Simulation summary

Within HISS, a C dangling bond (backed by three Si) with added F near the interface of SiO2 on the polar faces of 4H-SiC (model 3) (0.9 Å into the 4H-SiC from interface 2, the C face, (000-1), of 4H-SiC against SiO2) (remark: one site in one model; a lower structure may be missing; a nearby site is lower; a lower state of another sort isn't counted; includes a wider rearrangement of the stack; the same calculation in HSE06 missed its lab check) is found to have a trap energy E_T − E_V for the 0/-2 transition, with E_V of 4H-SiC of 3.42 eV.